DFT results

Gold at the silver position (AuAg) in 2H delafossite silver aluminate (1 out of 8) was studied in Hartree-Fock, where its calculated largest gap near EF equals 10.09 eV and its calculated HOMO-LUMO gap equals 10.09 eV. In the lab, undoped AgAlO2 (β, cristobalite type) shows a band gap of 2.95 eV. Sulfur at the fluorine position (SF) (site 1 of 2) in Cd4OF6 [P42/nmc] (1 out of 24) was studied in HSE06 hybrid DFT, where its calculated largest gap near EF equals 1.600 eV, its calculated HOMO-LUMO gap equals 1.600 eV, its total spin magnetic moment of the cell equals 1 μB and its maximum site-projected spin moment equals 0.600 μB. Within DFT (PBEsol), In substituting for Ga (site 2 of 4) in Ga4AlP3Sb2 [Cm] (1 in 12) is found to have a calculated largest gap near EF of 0.411 eV and a calculated HOMO-LUMO gap of 0.411 eV. Within HSE06+SOC, lead at the antimony position (PbSb) in Sr2Sb [I4/mmm] (1 out of 10) is found to have a calculated largest gap near EF of 0.284 eV, a total spin magnetic moment of the cell of 0.999 μB and a maximum site-projected spin moment of 0.044 μB. K4Sc2In2PO7 [Cm] (dopants on nearby sites) was studied in HSE06 hybrid DFT, where its calculated largest gap near EF equals 2.376 eV, its calculated HOMO-LUMO gap equals 2.376 eV and its energy change ΔE on forming the pair from isolated defects equals -2.328 eV. Y2Sc2GaN5 [R-3m] was studied in DD-RSH-CAM, where its calculated largest gap near EF equals 1.407 eV and its calculated HOMO-LUMO gap equals 1.407 eV. Within DFT (PBEsol), LaTeO4F [C2/m] is found to have a calculated largest gap near EF of 2.990 eV and a calculated HOMO-LUMO gap of 2.990 eV. Magnesium at the germanium position (MgGe) in GST124 [R3m] (14.3% Mg doping) was studied in PBE0, where its calculated largest gap near EF equals 1.112 eV and its calculated HOMO-LUMO gap equals 1.112 eV. Within BEEF-vdW, ScGeNbO6 [P42nm] is found to have a calculated largest gap near EF of 2.156 eV and a calculated HOMO-LUMO gap of 2.156 eV. Within DD-r2SCANH, nitrogen at the oxygen position (NO) (4-fold site) in CaBi2SnO6 [R3] (1 out of 18) (remark: doubtful: the cells may differ in a second way, such as a distortion that only some of them made, so their differences needn't come from the stated change) is found to have a calculated largest gap near EF of 2.941 eV and a calculated HOMO-LUMO gap of 2.941 eV. Neutral zinc on the mercury site (ZnHg) in HgZn2SSe2 [Cm] (36-atom supercell) was studied in HSE06 hybrid DFT, where its calculated largest gap near EF equals 1.511 eV and its calculated HOMO-LUMO gap equals 1.511 eV. Within HISS, Fe substituting for V (site 4 of 4) in VOF2 [P1] (1 in 12) is found to have a calculated largest gap near EF of 2.408 eV, a calculated HOMO-LUMO gap of 2.408 eV, a total spin magnetic moment of the cell of 15 μB and a maximum site-projected spin moment of 4.279 μB. Zinc at the cadmium position (ZnCd) (site 2 of 2) in cadmium pyroborate [P-1] (1 out of 8) was studied in HSE06 hybrid DFT, where its calculated largest gap near EF equals 4.454 eV and its calculated HOMO-LUMO gap equals 4.454 eV. GaAlB2N4 [P3m1] was studied in PBE0, where its calculated largest gap near EF equals 5.100 eV and its calculated HOMO-LUMO gap equals 5.100 eV. Neutral sulfur on the tellurium site (STe) (site 1 of 2) in Zn8S5SeTe2 [P3m1] (64-atom supercell) was studied in HSE06 hybrid DFT, where its calculated largest gap near EF equals 1.118 eV and its calculated HOMO-LUMO gap equals 1.118 eV. Within rVV10, a neutral copper interstitial defect (Cu(i)) in Hf2ZrS3Se3 [P31m] (27-atom supercell) is found to have a calculated largest gap near EF of 0.614 eV and a calculated HOMO-LUMO gap of 0.000 eV.